First-principles data

CaSiP2 (P41212, #92) | r2SCAN | V/N: 21.1 Å^3/atom
VBO4 (I-4, #82) | r2SCAN+rVV10 | V/N: 13.2 Å^3/atom
W3Ge (P4/mmm, #123) | r2SCAN | V/N: 15.5 Å^3/atom
Na2PdPtIn (P3m1, #156) | r2SCAN+rVV10 | V/N: 21.3 Å^3/atom
FeNi7N (Pmma, #51) | r2SCAN | V/N: 10.4 Å^3/atom
RuNb8O9 (Pmmm, #47), nonmagnetic calculation | r2SCAN | V/N: 12.3 Å^3/atom
AgZnBeAlTe4 (P222, #16) | r2SCAN+rVV10 | V/N: 27.6 Å^3/atom
Th2B2O7 (P-1, #2) | HSE06 | V/N: 10.9 Å^3/atom